## Ni_Si substitutional defect at the (101) twin boundary of MnP-type NiSi, 0.99 solute atoms per nm²
DFT (r2SCAN) results
remark: a lower structure may exist
minimum Ni-Si distance: 2.32 angstrom
nearest-neighbor Ni-Ni distance (shortest): 2.34 angstrom
Bader charge on the nickel solute: -0.17 e
expansion normal to the boundary relative to the clean boundary: 0.00 angstrom

## Cu native-oxide surrogate, Cu₂O(100) with 5.6 bridging OH per square nanometer, bis(ethylcyclopentadienyl)ruthenium adsorbed on a full inhibitor layer of ethanol (bound by EtOH + OH* → C2H5O* + H2O; 5.6 per nm²), less one molecule per cell,, 1.43 nm² cell
r²SCAN+rVV10 results
closest-contact distance r_min from adsorbate H to inhibitor H: 2.00 angstrom
vertical distance of the precursor's Ru above the undisturbed layer's highest heavy atom: 1.8 angstrom
net charge of the adsorbed molecule by Bader charge analysis: 0.01 e